First-principles data

| Formula | Symmetry | Functional | ε_∞ (polaron model input) |
|---|---|---|---|
| CsYTe2 | R3m | perturbation theory for the dielectric response (r2SCAN) | 5.82 |
| CaNaP | #216 | perturbation theory for the dielectric response (r2SCAN) | 5.36 |
| cesium trichlorogermanate (CsGeCl₃) | #36 | perturbation theory for the dielectric response (r2SCAN) | 3.94 |
| Zn₅Sb₂Br₄ | #5 | perturbation theory for the dielectric response (r2SCAN) | 5.84 |
| Al₂HgSe₄ | #227 | perturbation theory for the dielectric response (r2SCAN) | 8.62 |
| Be2AlAsSe2 | Imm2 | perturbation theory for the dielectric response (r2SCAN) | 6.43 |
| Y₂CaTe₄ | #10 | perturbation theory for the dielectric response (r2SCAN) | 7.28 |
| rubidium germanium trichloride (RbGeCl₃) | #11 | perturbation theory for the dielectric response (r2SCAN) | 2.98 |